DFT results

Within LAK, orthorhombic copper(II) sulphide (r2SCAN-relaxed structure, a < b < c) is found to have a product of bulk resistivity and electron mean free path for current along a, with constant mean free path of 15.4 ×10⁻¹⁶ Ω m², a ρ₀λ product along b (constant mean free path approximation) of 15.6 ×10⁻¹⁶ Ω m², a c-axis ρ₀λ figure of merit in the constant-mean-free-path approximation of 125 ×10⁻¹⁶ Ω m² and a ρ_0λ from the directionally averaged conductivity in the constant-mean-free-path approximation of 21.9 ×10⁻¹⁶ Ω m². an isolated Cu adatom on 2 ML of pseudomorphic Pd on W(110) was studied in RPBE (remark: not checked against measurements; the added element's arrangement is assumed), where its lowest-barrier direction's hop activation energy equals 0.408 eV. Lu5Si3C (space group P63/mcm) (r2SCAN-optimized geometry) was studied in r2SCAN + SOC + Boltzmann transport with a constant mean free path (remark: the same calculation in r2SCAN missed its lab check; so anisotropic that a polycrystal's value can lie far from the mean), where its effective carrier density derived from the magnitude of the averaged Hall coefficient at 295 K equals 1.15 ×10²² cm⁻³ and its Hall mobility at 295 K normalized to a 1 nm mean free path equals 1.98 cm²/(V s). CH3CH(CH)OH* dissociation to CH3C(CH)OH* + H* at the (111) surface of rhodium was studied in harmonic transition-state theory on r2SCAN+rVV10//rev-vdW-DF2 (remark: the same calculation in rev-vdW-DF2 missed its lab check on barriers; the slab's lower magnetic state isn't used), where its log10 of the rate constant of the forward reaction in s⁻¹ at 200 °C equals 9.4, its log10 of the rate constant of the forward reaction in s⁻¹ at 300 °C equals 10.1, its log10 of the rate constant of the forward reaction in s⁻¹ at 400 °C equals 10.6 and its base-10 logarithm of the per-site reverse rate constant in s⁻¹ at 300 °C and unit coverages equals 5.3. Within ωB97M-V//r2SCAN+rVV10 with a CCSD(T) cluster correction, the reaction H(g) + Cl* → HCl(g) (abstraction by a radical) at a surface C atom on otherwise hydrogen-terminated diamond(111) (next to an H-covered C atom, in-plane cell area 0.88 nm²) (remark: r2SCAN+rVV10 missed its lab check on barriers; no saddle was found) is found to have an overall energy barrier including desorption (largest rise from any state to a later one) of 0.21 eV. Within RPBE, Mn segregated to the coincidence interface between Mo(110) and body-centered cubic Ta(110) (one solute atom per 0.63 nm², with Ta strained 1.1% and 1.1% to fit a 9:8 surface-cell match at 19.5° rotation) (remark: the same calculation in r2SCAN missed its lab check; an idealized interface, with no sites tried inside the Ta; an atom of the conductor has entered the other material) is found to have a ΔW_sep per solute atom (Rice-Wang), solute on the Mo fracture surface, negative for embrittlement of -0.31 eV. Within r²SCAN, a Si dangling bond (backed by two N and one O) with Sb in place of the Si near the interface of Si4O5N2 on Si(001) (1.9 Å into the amorphous Si4O5N2 from interface 1) (remark: one site in one model; shallow levels aren't counted) is found to have an equilibrium charge state for any Fermi level position in the Si gap of 0.00 e. Within r2SCAN-D4//ωB97X-D3(BJ), gaseous MoCp2F2 (name: bis(cyclopentadienyl)difluoromolybdenum) (remark: not checked against measurements; an electronic state is unsure) is found to have a vertical detachment energy of the rearranged anion of 2.35 eV. Within rev-vdW-DF2, Al_2 on α-cristobalite SiO2(101) with 4.9 F/nm² (lowest-energy structure found, unreacted with the surface) (remark: the same calculation in r2SCAN+rVV10 missed its lab check; rests on an intact structure that is metastable against reacting with the surface) is found to have a binding energy per atom relative to isolated adatoms (positive = bound) of 0.66 eV, an energy cost of splitting off one atom as an isolated adatom of 1.33 eV, an energy per atom relative to the bulk metal of 2.43 eV and a mean adsorption energy per atom relative to free atoms (positive = exothermic) of 0.91 eV. Within r2SCAN molecular dynamics, the recoil ejection of Cl from the surface of hydroxylated monoclinic HfO2(-111), with 2.3 terminal OH and 2.3 bridging OH per nm², then modified (OH replaced by Cl: 3.1 per nm²) (single recoil event of 6.889 eV, Cl knocked outward at 0° to the surface normal, starting 0.28 Å below the highest atom, 2 Cl-Hf bonds to the substrate, 1.31 nm² supercell at 0 K) (remark: the fragment may still share charge with the slab where its flight was stopped) is found to have a maximum restoring force on the Cl atom of 2.33 eV/Å, a height gained by the chlorine atom at the force maximum of 0.78 Å, an off-normal flight angle at the point of Cl escape of 13 °, a lateral kinetic energy of the Cl atom as it clears the surface of 0.10 eV, a slab kinetic energy as the Cl atom clears the surface of 0.18 eV and a largest displacement of any substrate atom when the chlorine atom breaks free of the surface of 0.29 Å. the gas-phase ion-pair formation e⁻ + Hf(MeCp)Me → Hf(MeCp)⁺ + CH3⁻ + e⁻ was studied in B2GP-PLYP-D3(BJ)//ωB97X-D3(BJ) (remark: not checked against measurements; a ground state's spin is unsure), where its thermodynamic threshold (T = 0 K) equals 8.96 eV. O3/Ru(0001), clean surface (coverage 0.99 per nm², reacted: split into 3 × O (on Ru), 2 O-O bonds opened) was studied in r2SCAN+rVV10, where its dispersion component of the adsorption energy from the nonlocal correlation functional equals -0.31 eV. Cp adsorbed on Ni(111) was studied in rev-vdW-DF2, where its total net Bader charge summed over the adsorbate atoms equals -0.29 e, its work function change upon adsorption at one adsorbate per 0.85 nm² equals -1.01 eV and its maximum harmonic vibrational wavenumber of the adsorbate equals 3091 cm-1. Within ωB97M-V/SMD//B3LYP-D4, the fifth transition state in the aqueous cleavage of the Si-Si bond of Si(OH)F2-SiH3 (a cluster model of silicon) by HF2⁻ (3 further explicit waters, etchant at 1 mol/L, associative path; at this point: 2 H transfers) is found to have a partial charge on the central Si from IAO population analysis of 2.05 e and an IAO atomic charge on the departing Si atom of -0.19 e. Within PBEsol ΔSCF on r2SCAN+rVV10 geometries, a Mo atom (bonded to 6 F, and to O of the surface) of intact adsorbed MoF6 on a-InGaZnO4 (6.9 OH/nm²) (0.86 nm⁻² coverage) (remark: its lab check passed, but had no case like this; one small patch, and a learned potential made the glass; the surface is metastable, as it has a lower form; its calibration, in a metal, may not carry over; at best metastable, as a reacted form is lower; a bond of the surface opens; less sure, as electrons probably drifted into a level that the hole pulls down; functionals disagree widely; less sure for a transition metal in a compound) is found to have a Mo 3d5/2 core-level binding energy (CLBE, from the surface's pre-adsorption vacuum level, aligned to one measured peak) of 238.20 eV. Within HSE, the point defect Ta_{Si} in diamond cubic elemental silicon (charge -1, spin 1, about Td symmetry, nucleus: Ta with 4 Si at 2.49 Å, part of the defect and with the most spin) (remark: transition-metal guests' couplings missed their lab check; the orbital term is left out, and may be large; the isotropic part lacks core polarization; in a test radical the isotropic part was over 25% off the all-electron value) is found to have a dipolar hyperfine coupling constant of ¹⁸¹Ta (T in A∥ = a_iso + 2T) of 0.00 MHz. Within r2SCAN on r2SCAN+rVV10 geometries, one CH4 molecule in Si27C18O45H54 model of organosilicate glass (SiCOH) with a methyl-to-silicon ratio of 2:3 (at the bottleneck of one simulation cell, centered 1.98 Å from the nearest atom of the unperturbed glass, shortest guest–host contact H···H 2.02 Å) (remark: not checked against measurements; the glass is a bond-switching model; one of the path's saddles is unconfirmed, so the barrier may be too low) is found to have a percolation barrier for permeation through the glass, measured from the free gas of 0.22 eV and a diffusion barrier (highest point on the lowest-barrier path through the glass, relative to the lowest-energy site) of 0.31 eV. Within r2SCAN+rVV10//rev-vdW-DF2, CCHCH2CCCHC* dissociation into CHCCCH2CHC* and C* on Ir(111) (remark: not checked against measurements) is found to have a ΔE_r (each adsorbed species calculated separately) of 0.02 eV. the aqueous cleavage of the Si-O bond of SiH2(SiH3)-OH (a cluster model of silicon) by H3PO4 (3 further explicit waters, etchant at 1 mol/L, associative path) was studied in PBE0-D3(BJ)/SMD//B3LYP-D4 (remark: this method missed its lab check; no saddle was found, so a constrained structure stands in for it), where its ΔG(isolated reactants → transition state 2) for cleavage of the Si–O bond at 25 °C equals 33.9 kJ/mol. anatase TiO2 with 2 Sc for Ti and 1 Mo for Ti in 16 formula units (lowest arrangement found, stress-free, space group P-4m2) was studied in r2SCAN+rVV10 (remark: not checked against measurements), where its average bond length d_av of Ti equals 1.946 Å, its shortest Ti–X bond (X = any bonded atom) equals 1.902 Å, its effective coordination number (ECoN) of Ti equals 5.9, its maximum displacement of titanium atoms from their ideal sites equals 0.13 Å, its average bond length d_av of Sc equals 2.059 Å and its shortest Sc–X bond (X = any bonded atom) equals 2.015 Å. Fe2P-type dipalladium silicide was studied in r2SCAN + Boltzmann transport (remark: this method missed its lab check; the phonons aren't converged), where its electrical resistivity due to phonon scattering at 673 K, current along a equals 57.3 micro-ohm cm, its c-axis phonon-limited resistivity at 673 K equals 43.1 micro-ohm cm and its phonon-limited electrical resistivity at 673 K, averaged over directions equals 51.6 micro-ohm cm. Within r²SCAN, the asymmetric 26.5° grain boundary (7 -12 4)/(-13 -6 2) (Σ19) in fcc Cu (remark: may depend on the cell's size) is found to have an excess volume divided by interface area, δV of 0.21 Å and a d_min(Cu-Cu) of 2.30 Å. Within ωB97M-V/SMD//B3LYP-D4 with no outer waters, the aqueous species Ru(NH3)5(H2O)³⁺ (octahedral, S = 1/2) is found to have a lowest Wiberg bond order from Ru to ammonia of 0.41, a highest Wiberg bond order from Ru to ammonia of 0.48 and a Ru–OH₂ bond order (Wiberg) of 0.34. An O atom (neighbours Zn at 1.95 Å (which has 4 O), Zn at 1.97 Å (3 O), Zn at 2.00 Å (4 O), In at 2.30 Å (5 O); 1.88 Å from the defect) at an O vacancy (charge +2; the missing O was bonded to 1 In and 3 Zn; nearest metals In at 2.0 Å, Zn at 2.4 Å, Zn at 2.4 Å, Zn at 2.5 Å and Zn at 3.1 Å) in amorphous phase of In-Ga-Zn-O with 1:1:4 cation stoichiometry (broadening of 1 eV, energy axis shifted so the ZnO peak matches experiment) was studied in LAK with a full core hole on r2SCAN geometries (remark: not checked against measurements; a learned potential made the glass), where its peak absorption cross section at the oxygen K edge (1st peak out of 4) equals 1.09 Mb, its σ_abs at O K-edge peak 2 of 4 equals 0.74 Mb, its oxygen K-edge X-ray absorption cross section at peak 3 of 4 equals 0.52 Mb and its O K-edge absorption cross section at the 4th of 4 peaks equals 0.50 Mb.